formula & system & functional & remark & result \\
\hline
Si$_{0.5}$Ge$_{0.5}$(100)-2×1 capped with one Cl per dimer atom & etch step Cl(g) → Cl (on its neighbour Si), with none of the surface's bonds parted (the first reaction of Cl• near the Ge-Si back bond of (*Si)2(*SiCl)GeCl), near the site: one Si atom starts bonded to Si at 2.35, Ge at 2.38, Ge at 2.40, Ge at 2.40 Å, 1.22 nm² cell & HSE06-D3(BJ)//r2SCAN+rVV10 & this method missed its lab check on barriers; another bond may react more easily; its electronic state is in doubt; one random arrangement of the alloy; semilocal DFT tends to lower or remove radicals' barriers; the etchant has already bound at the start; the saddle covers only part of the step; the saddle may be that of another motion & energy barrier for the back reaction 0.28 eV \\
dangling bond on an N atom bonded to two Si and one Ga, near Si$_{3}$N$_{4}$/polar-GaN interfaces & 1.3 Å into the amorphous Si3N4 from interface 1, the Ga face, (0001), of GaN against Si3N4, total charge +1, reaction: N-H + H on an anion → bare N + H2 & r²SCAN & one path at one site in one model; the climb out of an intermediate well exceeds this barrier; more than one step, with one saddle converged; a lower spin state wasn't relaxed; no saddle lies above both ends; not checked against measurements & barrier height for the reverse reaction 0.00 eV \\
clean InP(110) & reaction In(CH3)3(g) → In(CH3)2* + CH3* (dissociative adsorption; In(CH3)2 goes to the P atom and CH3 to the In atom) at two top atoms that face each other across a trough (bare In and bare P), 1.47 nm² cell & HSE06-D3(BJ)//r2SCAN+rVV10 & r2SCAN+rVV10 missed its lab check on barriers; a barrierless path may exist; a higher saddle may lie on the way; a lower path may exist; the saddle covers only a later part of the step; the saddle covers only part of the step; the saddle may be that of another motion & backward energy barrier 0.06 eV \\
otherwise bare InN(11$\bar{2}$0) & reaction NH3(g) + H* → NH2* + H2(g) (exchange with a surface group; the molecule's H atom bonds to the surface group's H atom, and the rest of the molecule stays on the surface) at a surface In atom, 1.40 nm² cell & RPBE//r2SCAN+rVV10 & not checked against measurements; a higher saddle may lie on the way; a lower path may exist; the barrier may be largely the molecule's release from another site; the saddle covers only a later part of the step; the saddle covers only part of the step & barrier for the back reaction of the adsorbed products 0.05 eV \\
Cl-passivated Si(001)-(2×1) with rebonded SB step edges & reaction PH3(g) + Cl* → PH2* + HCl(g) (exchange with a surface group; the two bonds swap partners) at a surface Si atom that is rebonded to a step, 4.73 nm² cell & ωB97M-V//r2SCAN+rVV10 & not checked against measurements; a higher saddle may lie on the way; the saddle covers only a later part of the step; the saddle covers only part of the step & barrier for the back reaction of the adsorbed products 0.28 eV \\
β-Ga$_{2}$O$_{3}$(010), hydroxylated, terminal OH 5.8 nm⁻², bridging OH 5.8 nm⁻² & reaction O-InEt2* + H2O → O-InEt(OH)* + C2H6 (co-reactant's ligand exchange; following O-H* + InEt3 → O-InEt2* + C2H6; the grafted In is bonded to one O and two OH of the surface), 1.37 nm² cell & ωB97M-V//r2SCAN+rVV10 & r2SCAN+rVV10 missed its lab check on barriers; a higher saddle may lie on the way; a lower path may exist; the saddle covers only a later part of the step; the saddle covers only part of the step & barrier for the back reaction of the adsorbed products 1.60 eV \\
amorphous SiO$_{2}$ slab terminated with OH at an areal density of 4.1 nm⁻² & etch step (*O)2SiF2 + HF(g) + MeOH(g) → (*O)SiF3 + *OH + CH3OH(g) (HF breaking the Si-O back bond, with MeOH as the proton's relay; once the site has reacted with 1 HF), at the Si that starts bonded to F at 1.57, F at 1.58, O at 1.60 and O at 1.61 Å, whose 1.61 Å bond breaks, 1.45 nm² cell & HSE06-D3(BJ)//r2SCAN+rVV10 & r2SCAN+rVV10 missed its lab check on barriers; a higher saddle may lie on the way; one patch of a glass that a learned potential made; one site of one small amorphous model; the surface is metastable, as it has a lower form & transition-state energy relative to the adsorbed products 0.25 eV \\
dangling bond of Si3≡Si• type near the Si(001)/Al$_{2}$O$_{3}$ interface & 0.9 Å into the Si from interface 1, the upper (001) face of Si against Al2O3, total charge -1, reaction: Si-H + H in a bond of the channel → bare Si + H2 & r²SCAN & one path at one site in one model; the bonds that change differ from those named; the products have a lower arrangement; the same calculation in HSE06 missed its lab check & barrier height for the reverse reaction 1.01 eV; energy of reaction (final minus initial state) 0.96 eV \\
LaF$_{3}$ surface with (0001) orientation & ligand transfer F* + B(OCH3)3 → OCH3* + BF(OCH3)2, which hands OCH3 to a top La atom (originally bonded to 9 F), 1.33 nm² cell & rev-vdW-DF2//r2SCAN+rVV10 & r2SCAN+rVV10 missed its lab check on barriers; a higher saddle may lie on the way; a lower path may exist; the saddle covers only a later part of the step; the saddle covers only part of the step & E$_{TS}$ − E$_{products}$(ads) 0.73 eV \\
threefold-coordinated Ga with a dangling bond, bonded to two As and one O, near the interface of Al$_{2}$O$_{3}$ on the Ga-terminated GaAs(001) surface & 0.8 Å into the GaAs from interface 1, the upper cation-terminated (001) face of GaAs against Al2O3, total charge 0, reaction: among the atoms of Ga-H + H′2, a step that breaks Al-H and H-H and forms Ga-H and H-H & HISS & one path at one site in one model; a more direct path may be much lower; a doubtful saddle; no saddle lies above both ends; not checked against measurements & barrier height for the reverse reaction 1.03 eV \\
Ge(110), with one H on each top Ge atom & etch step (*Ge)(*GeH)2Ge• + SF4(g) → (*Ge)(*GeH)2GeF + SF3(g) (the dangling bond taking F from SF4), 1.36 nm² cell & HSE06-D3(BJ)//r2SCAN+rVV10 & this method missed its lab check on barriers; its electronic state is in doubt; semilocal DFT tends to lower or remove radicals' barriers & transition-state energy relative to the adsorbed products 1.27 eV \\
otherwise H-covered Ge(001)-2×1 & reaction SiHCl3(g) → SiHCl2* + Cl* (dissociative adsorption; SiHCl2 goes to the Ge atom and Cl to the B atom) at the two atoms of one dimer (bare Ge and bare B), 2.56 nm² cell & RPBE//r2SCAN+rVV10 & r2SCAN+rVV10 missed its lab check on barriers; its electronic state is in doubt & activation energy for the back reaction 1.36 eV \\
interface-adjacent O vacancy for o-HfO$_{2}$(100) on a-SiO$_{2}$ & 0.3 Å into the orthorhombic HfO2 from interface 1, total charge +2, reaction: H in the O vacancy + H on a nearby anion → the vacancy + H2 & HISS & one path at one site in one model; an end point may not be fully relaxed; more than one step, with one saddle converged; the path dips below its end; not checked against measurements & barrier height for the reverse reaction 0.50 eV \\
dangling bond on a Ga atom back-bonded to two As and one O, near the interface between Al$_{2}$O$_{3}$ and In$_{0.5}$Ga$_{0.5}$As(001) terminated by cations & 0.5 Å into the In0.5Ga0.5As from interface 1, the upper cation-terminated (001) face of In0.5Ga0.5As against Al2O3, total charge 0, reaction: among the atoms of Ga-H + HCl, a step that breaks Cl-H and forms In-Cl, Al-O and H-H & HSE & one path at one site in one model; a more direct path may be much lower; the H2 is bound to the site; an end point may not be fully relaxed; the products have a lower arrangement; not checked against measurements & barrier height for the reverse reaction 0.10 eV \\
near-interface oxygen vacancy in a-La$_{2}$O$_{3}$/a-SiO$_{2}$ & 1.2 Å into the amorphous SiO2 from interface 1, total charge 0, reaction: Si-Si + HF → Si-F + H-Si & r2SCAN+rVV10 & one path at one site in one model; may include a change elsewhere in the stack; the products have a lower arrangement; not checked against measurements & barrier height for the reverse reaction 2.70 eV; energy of reaction (final minus initial state) -1.17 eV \\
AlN(10$\bar{1}$0) with Al-NH$_{2}$ and N-H surface groups, one on each top Al and N atom & reaction N-AlMe(OiPr)* + NH3 + NH3 → N-Al(NH2)(OiPr)* + CH4 + NH3 (co-reactant's ligand exchange; following N-H* + AlMe2(OiPr) → N-AlMe(OiPr)* + CH4; the grafted Al is bonded to one N and one NH2 of the surface), 0.93 nm² cell & ωB97M-V//r2SCAN+rVV10 & r2SCAN+rVV10 missed its lab check on barriers; a higher saddle may lie on the way; the saddle covers only a later part of the step; the saddle covers only part of the step & barrier for the back reaction of the adsorbed products 2.61 eV \\
clean (110) surface of Cu & reaction SiH2Cl2 → SiH2Cl* + Cl* (dissociative adsorption), 1.08 nm² cell & RPBE//r2SCAN+rVV10 & r2SCAN+rVV10 missed its lab check on barriers; a lower path may exist; other bonds change too & activation energy for the back reaction 1.00 eV \\
GaN(10$\bar{1}$0) with all top-layer Ga and N atoms singly terminated by NH$_{2}$ and H, respectively & etch step *Ga + *NH2 + HCl(g) + H2O(g) → *Ga-Cl + H2O(g) + NH3(g) (HCl turning NH2 into NH3, with H2O as the proton's relay), 0.99 nm² cell & rev-vdW-DF2//r2SCAN+rVV10 & not checked against measurements; a higher saddle may lie on the way; a lower path may exist; the saddle covers only a later part of the step; the saddle covers only part of the step & transition-state energy relative to the adsorbed products 0.97 eV \\
Ge(001)-(2×1)-H surface & reaction GeH4(g) + H* → GeH3* + H2(g) (exchange with a surface group; the molecule's Ge atom gives one of its own H atoms to the leaving group, and takes the surface's) at a surface Sn atom next to Ge, 2.56 nm² cell & RPBE//r2SCAN+rVV10 & not checked against measurements; the path's product lies well above the lowest & barrier for the back reaction of the adsorbed products 1.45 eV \\
a regular Si-O bond near the interface of Si4O5N2 on Si(001) & 1.4 Å into the amorphous Si4O5N2 from interface 1, total charge 0, reaction: among the atoms of Si-O + H2, a step that breaks H-H and forms Si-H and O-H & RPBE & one path at one site in one model; a more direct path may be much lower; the products have a lower arrangement; not checked against measurements & barrier height for the reverse reaction 0.98 eV \\
dangling bond of Ge3≡Ge• type near the Ge(001)/HfO$_{2}$ interface & 0.7 Å into the Ge from interface 2, the lower (001) face of Ge against HfO2, total charge +1, reaction: Ge-H → bare Ge + H in a nearby bond & r²SCAN & one path at one site in one model; an end point may not be fully relaxed; the path dips below its end; a carrier stays in the bands, so the reacting atoms have another charge; not checked against measurements & barrier height for the reverse reaction 0.38 eV; energy of reaction (final minus initial state) 1.26 eV \\
C dangling bond back-bonded to three Si atoms near the interface of SiO$_{2}$ on the polar faces of 4H-SiC (model 3) & 0.7 Å into the 4H-SiC from interface 2, the C face, (000-1), of 4H-SiC against SiO2, total charge +1, reaction: C-H → bare C + H in a nearby bond & HISS & one path at one site in one model; the bonds that change differ from those named; the products have a lower arrangement; the same calculation in HSE06 missed its lab check & barrier height for the reverse reaction 0.93 eV; energy of reaction (final minus initial state) 2.19 eV \\
(100)-oriented MgO with a clean surface & ligand transfer O* + SOF2 → O-SOF* + F*, which hands F to a top Mg atom (originally bonded to 5 O), 1.41 nm² cell & r2SCAN+rVV10 & not checked against measurements; its electronic state is in doubt; other bonds change too; the saddle may be that of another motion & energy barrier for the back reaction 0.95 eV \\
bare anatase TiO$_{2}$(001) & etch step CF4(g) → CF3 (on 1 O and 1 Ti) + F (on 1 Ti), with the surface's Ti-O parted (CF4 breaking its C-F bond), 1.28 nm² cell & HSE06-D3(BJ)//r2SCAN+rVV10 & not checked against measurements; a higher saddle may lie on the way; the saddle covers only a later part of the step; the saddle covers only part of the step; the surface is metastable, as it has a lower form & energy barrier for the back reaction 4.25 eV \\